Computed values

When BaZn2O3 in Immm is calculated with an estimate of Ce³⁺'s light (r2SCAN+U ΔSCF and a learned potential's force constants), the estimated Stokes shift for trivalent cerium is 0.23 eV and the predicted full width at half maximum of each of the two Ce³⁺ emission sub-bands at 300 K is 195 meV.
When Gd(OH)2Cl in P21/m is calculated with an estimate of Ce³⁺'s light (r2SCAN+U ΔSCF and a learned potential's force constants), the estimated Stokes shift for trivalent cerium is 0.82 eV and the predicted full width at half maximum of each of the two Ce³⁺ emission sub-bands at 300 K is 360 meV.
We ran an estimate of Ce³⁺'s light (r2SCAN+U ΔSCF and a learned potential's force constants) on KNa2GdBr6 in R3 and found that its estimated Stokes shift for trivalent cerium is 0.10 eV and its predicted full width at half maximum of each of the two Ce³⁺ emission sub-bands at 300 K is 123 meV.
We ran an estimate of Ce³⁺'s light (r2SCAN+U ΔSCF and a learned potential's force constants) on Sr2AlO3F in P4/nmm and found that its estimated Stokes shift for trivalent cerium is 0.32 eV and its predicted full width at half maximum of each of the two Ce³⁺ emission sub-bands at 300 K is 228 meV.